Q: What does HSE give for an O vacancy with 2 N replacing 2 neighboring O near the a-SiO2/a-InGaZnO4 interface (model 2) (3.2 Å deep in a-InGaZnO4, measured from interface 1) (remark: one site in one model; a metastable level; the glass itself may hold the carrier; the defect moves or rebonds away from this site; includes a wider rearrangement of the stack; this method missed its lab check)?
A: The thermodynamic charge-state transition energy (+3/+2) measured from the valence band top of amorphous InGaZnO4 is 2.43 eV.